Simulation summary

PBEsol with a finer k-mesh on r2SCAN+rVV10 geometries gives a polar Pca2_1 Hf0.5Zr0.5O2(001) slab between the Ti faces of two TiN(111) electrodes shorted together (8 cation planes thick, ordered alloy, rock-salt TiN strained to fit the film, single domain, polarization counted from cubic fluorite, with Si in place of all the outermost cations at its top interface, polarized toward the top interface) (remark: the same calculation in HSE06 missed its lab check; an interface reacted) a Φn (P pointing away from the interface) of 0.70 eV, an electron injection barrier at the electrode to which the polarization points of 0.32 eV, an EF − EV at the interface that the polarisation points away from of 3.31 eV and a hole barrier Φh at the interface with positive bound polarization charge of 3.70 eV.